Compound, Symmetry, Functional, Result
La2In5Ge, Pbam, DFT (r2SCAN), mean Bader charge (La) 1.27 e; mean Bader charge (In) -0.33 e; mean Bader charge (Ge) -0.89 e
MnV5(PO4)6, P1, r²SCAN+U, mean Bader charge (Mn) 1.65 e; mean Bader charge (V) 2.10 e; mean Bader charge (P) 3.90 e; mean Bader charge (O) -1.48 e